Calculated properties

compound	case	method	remark	result
α-cristobalite SiO2(101) with 4.9 Q3 silanols (single Si-OH) per nm²	reaction O-SiMe3* + Al2Me6 → O-Al2Me5* + SiMe4 (inhibitor's displacement; following O-H* + SiMe3(NMe2) → O-SiMe3* + HNMe2; the grafted Si is bonded to one O of the surface), 1.63 nm² slab cell	ωB97M-V//r2SCAN+rVV10	not checked against measurements	reactant adsorption energy (negative if bound) -0.85 eV; net reaction energy including product desorption, from separated reactants to separated products -0.48 eV; reaction energy from separated reactants to separated products, best site found -0.78 eV; product-complex energy relative to the separated reactants (products adsorbed, not yet desorbed) -1.03 eV; E_des of the gaseous product 0.55 eV
clean Si(001)-(2×1) under −1.5% biaxial strain	reaction GeH4(g) → GeH3* + H* (dissociative adsorption) at the two atoms of one dimer (bare Si and bare Si), 2.29 nm² slab cell	r2SCAN+rVV10	not checked against measurements	reactant adsorption energy (negative if bound) -0.46 eV; E(product) − E(separated reactants) -2.38 eV